DFT results

1. Ca3Ni2O6 (calcium nickel oxide) (I4/mmm): r²SCAN+U average QTAIM charge of Ca 1.59 e, average QTAIM charge of Ni 1.36 e, average QTAIM charge of O -1.25 e
2. Li4MnNb2WO12 (P1): r²SCAN+U average QTAIM charge of Li 0.90 e, average QTAIM charge of Mn 2.05 e, average QTAIM charge of Nb 2.88 e, average QTAIM charge of W 3.24 e, average QTAIM charge of O -1.22 e
3. C13H12N4O2 (P-1): r²SCAN+rVV10 average QTAIM charge of C 0.45 e, average QTAIM charge of H 0.15 e, average QTAIM charge of O -1.20 e, average QTAIM charge of N -1.31 e
4. Ca2NiPt4Si3 (P-4m2): r2SCAN average QTAIM charge of Ca 1.44 e, average QTAIM charge of Ni 0.13 e, average QTAIM charge of Pt -1.48 e, average QTAIM charge of Si 0.98 e
5. NiMnTe4 (nickel manganese telluride) (P2/m): r²SCAN+rVV10 average QTAIM charge of Ni 0.13 e, average QTAIM charge of Mn 0.83 e, average QTAIM charge of Te -0.24 e
6. intermetallic TaZn16 (Cmcm): r2SCAN average QTAIM charge of Ta 0.84 e, average QTAIM charge of Zn -0.05 e
7. K3LiPu2O9 (potassium lithium plutonium oxide) (P-3m1): r²SCAN+U average QTAIM charge of K 0.86 e, average QTAIM charge of Li 0.93 e, average QTAIM charge of Pu 2.72 e, average QTAIM charge of O -0.99 e
8. Y2Cu4InGe3 (P-4m2): r2SCAN average QTAIM charge of Y 1.73 e, average QTAIM charge of Cu -0.38 e, average QTAIM charge of In 0.11 e, average QTAIM charge of Ge -0.68 e
9. Nb2PdSi2 (C2/m): r2SCAN average QTAIM charge of Nb 1.01 e, average QTAIM charge of Pd -1.16 e, average QTAIM charge of Si -0.43 e
10. Mg2HfRh5B2 (magnesium hafnium rhodium boride) (P4/mbm): r2SCAN average QTAIM charge of Mg 1.64 e, average QTAIM charge of Hf 1.57 e, average QTAIM charge of Rh -0.95 e, average QTAIM charge of B -0.05 e
11. TlSnIF2 (P21/m): r²SCAN+rVV10 average QTAIM charge of Tl 0.69 e, average QTAIM charge of Sn 1.50 e, average QTAIM charge of I -0.59 e, average QTAIM charge of F -0.80 e
12. C7H4Cl2O (P21/c): r²SCAN+rVV10 average QTAIM charge of C 0.18 e, average QTAIM charge of H 0.10 e, average QTAIM charge of O -1.17 e, average QTAIM charge of Cl -0.22 e